DFT results

compound & symmetry & case & method & result \\
\hline
CdCl2 & - & neutral Cl vacancy in a sheet, 36-atom cell & DFT-r2SCAN & net spin moment of the cell 1 μB; largest spin moment on one atom 0.072 μB \\
orthorhombic Ti$_{4}$C$_{3}$O & Cmmm, #65 & - & DFT-PBEsol & density of states within about 0.4 eV of the Fermi level 0.317 states/eV per atom \\
cubic Cu$_{3}$AsS$_{4}$ & P$\bar{4}$3m, #215 & scandium at the arsenic position, 1 in every 4 substituted & DFT-r2SCAN & lattice constant a 5.274 Å; mean distance from the doped site to its 4 nearest neighbours 2.459 Å; change in volume per atom 1.035 % \\
orthorhombic Pt$_{5}$RhAg$_{3}$ & Fmm2, #42 & - & DFT-r2SCAN & formation energy 0.1 eV per atom \\